Calculated properties

ωB97M-V//ωB97X-D3(BJ) gives the gas-phase dissociation HfCl(OEt)⁺ → Hf(OEt)⁺ + Cl (remark: not checked against measurements) a dissociation energy D_0 of 4.38 eV. ωB97M-V//ωB97X-D3(BJ) gives the gas-phase dissociation GaH2(NMe2)⁻ → GaH2⁻ + NMe2 (remark: not checked against measurements; the ion is at best metastable) a dissociation energy D_0 of 2.17 eV. ωB97M-V//ωB97X-D3(BJ) predicts that the gas-phase dissociation SnMe2(vinyl)⁺ → SnMe(vinyl) + CH3⁺ (remark: not checked against measurements) has a dissociation energy D_0 of 5.08 eV. ωB97M-V//ωB97X-D3(BJ) predicts that the gas-phase dissociation Si(vinyl)Cl3⁻ → Si(vinyl)Cl2⁻ + Cl (remark: not checked against measurements) has a dissociation energy D_0 of 2.73 eV. ωB97M-V//ωB97X-D3(BJ) gives the gas-phase dissociation Rh(CO)(CNMe)⁺ → Rh(CO) + CNMe⁺ (CNMe: methyl isocyanide) (remark: not checked against measurements; a ground state's spin is unsure) a dissociation energy D_0 of 6.25 eV. ωB97M-V//ωB97X-D3(BJ) predicts that the gas-phase release of a singly charged iodine cation from GeFI2⁺ to form GeFI (remark: not checked against measurements) has a dissociation energy D_0 of 2.93 eV. ωB97M-V//ωB97X-D3(BJ) gives GeF(OH)⁻(g) → Ge(OH)(g) + F⁻(g) (remark: not checked against measurements) a dissociation energy D_0 of 2.69 eV. ωB97M-V//ωB97X-D3(BJ) predicts that the gas-phase dissociation FeCpEt(CO)⁻ (rearranged) → FeCp(CO)⁻ + C2H5 (remark: not checked against measurements; the double hybrid and the other functionals disagree; spin-contaminated) has a dissociation energy D_0 of 2.12 eV. ωB97M-V//ωB97X-D3(BJ) gives LaOBr⁻(g) → LaO(g) + Br⁻(g) (remark: not checked against measurements) a dissociation energy D_0 of 2.04 eV. ωB97M-V//ωB97X-D3(BJ) predicts that the gas-phase dissociation RhMeF2⁺ → RhF2⁺ + CH3 (remark: not checked against measurements) has a dissociation energy D_0 of 2.50 eV. ωB97M-V//ωB97X-D3(BJ) gives PF2Cl⁻(g) → PFCl(g) + F⁻(g) (remark: not checked against measurements) a dissociation energy D_0 of 2.58 eV. ωB97M-V//ωB97X-D3(BJ) predicts that anion dissociation (MoSF3⁻ → MoF3⁻ + S, gas phase) (remark: not checked against measurements; a ground state's spin is unsure) has a dissociation energy D_0 of 5.13 eV. ωB97M-V//ωB97X-D3(BJ) gives the gas-phase dissociation SeH(SMe)⁺ → SeH⁺ + SMe (remark: not checked against measurements) a dissociation energy D_0 of 3.76 eV. ωB97M-V//ωB97X-D3(BJ) gives the gas-phase dissociation MoCp(allyl)(CO)⁻ → Mo(allyl)(CO)⁻ + Cp (remark: not checked against measurements; a ground state's spin is unsure) a dissociation energy D_0 of 5.05 eV. ωB97M-V//ωB97X-D3(BJ) gives the gas-phase dissociation AsHEt⁻ → AsEt + H⁻ (remark: not checked against measurements) a dissociation energy D_0 of 3.13 eV. ωB97M-V//ωB97X-D3(BJ) gives the gas-phase dissociation SiH3(tBu)⁺ → SiH3 + tBu⁺ (remark: not checked against measurements) a dissociation energy D_0 of 1.03 eV. ωB97M-V//ωB97X-D3(BJ) predicts that CH2SH⁻(g) → H2CS(g) + H⁻(g) (parent molecule: sulfanylmethyl radical) (remark: not checked against measurements) has a dissociation energy D_0 of 1.66 eV. ωB97M-V//ωB97X-D3(BJ) gives the NH2⁻ + GeF(NH2)2 fragmentation channel of gas-phase GeF(NH2)3⁻ (remark: not checked against measurements; the ion is at best metastable) a dissociation energy D_0 of 2.66 eV. ωB97M-V//ωB97X-D3(BJ) predicts that GeCl3(NiPr2)⁻(g) → GeCl2(NiPr2)(g) + Cl⁻(g) (remark: not checked against measurements) has a dissociation energy D_0 of 1.57 eV. ωB97M-V//ωB97X-D3(BJ) gives the gas-phase release of a singly charged fluorine cation from AlOF2⁺ to form AlOF (remark: not checked against measurements) a dissociation energy D_0 of 10.36 eV. ωB97M-V//ωB97X-D3(BJ) predicts that the gas-phase dissociation Al(vinyl)⁺ → Al⁺ + C2H3 (remark: not checked against measurements) has a dissociation energy D_0 of 1.34 eV. ωB97M-V//ωB97X-D3(BJ) gives GeCl3(OAc)⁻(g) → GeCl2(OAc)(g) + Cl⁻(g) (remark: not checked against measurements) a dissociation energy D_0 of 2.02 eV. ωB97M-V//ωB97X-D3(BJ) predicts that the gas-phase dissociation GaH(AsH3)⁻ → Ga(AsH3) + H⁻ (remark: not checked against measurements) has a dissociation energy D_0 of 2.24 eV. ωB97M-V//ωB97X-D3(BJ) predicts that the gas-phase dissociation AsH(OH)⁻ → AsH + OH⁻ (remark: not checked against measurements) has a dissociation energy D_0 of 2.50 eV.